First-principles data

At the SevenNet-l3i5 (machine-learned potential) level, MnSiAl (space group P42/mmc) shows a formation energy of -0.3 eV per atom. According to r²SCAN, Al4As3Bi (space group Amm2) has a formation energy of -0.4 eV per atom. At the optB88-vdW level, Ti4Si3Pt (space group Cmmm) (remark: doubtful: it includes the strain energy of another functional's geometry) shows a formation energy of -0.6 eV per atom. According to MACE-MPA-0 (machine-learned potential), W5Pt (space group Cmmm) has a formation energy of 0.1 eV per atom. According to HSE06, ordered Sc0.25In0.5Al0.25N (space group Pmm2) has a formation energy of -0.6 eV per atom. At the r²SCAN+rVV10 level, W2CrSe4Te2 (space group P3m1) (remark: not the ground state; doubtful) shows a formation energy of -0.4 eV per atom. At the r²SCAN+D3(BJ) level, Sr2Au (space group Pnnm) (remark: doubtful: it includes the strain energy of another functional's geometry) shows a formation energy of -0.6 eV per atom. At the rVV10 level, ordered SnS1.75Te0.25 (space group Pm) shows a formation energy of -0.4 eV per atom. At the LAK level, Ta2Nb3V (space group R-3m) (remark: doubtful: it includes the strain energy of another functional's geometry) shows a formation energy of 0.1 eV per atom. At the TM level, ScPtCu (space group I4mm) shows a formation energy of -0.6 eV per atom. According to r²SCAN, LiBa2CuAs2 (space group P-6m2) has a formation energy of -1.0 eV per atom. At the optB88-vdW level, SrYSi4 (space group I-4m2) shows a formation energy of -0.4 eV per atom. At the TPSS level, HfTi5C3 (space group P31m) (remark: doubtful: it includes the strain energy of another functional's geometry) shows a formation energy of -0.7 eV per atom. According to PET-MAD-S 1.6+D3(BJ) (machine-learned potential), PoTe3Cl4 (space group Cm) has a formation energy of -0.5 eV per atom. According to r²SCAN, Y2IrNi3 (space group R-3m) has a formation energy of -0.5 eV per atom. At the PET-OMat-S (machine-learned potential) level, SnSi4C (space group Imm2) shows a formation energy of 0.3 eV per atom.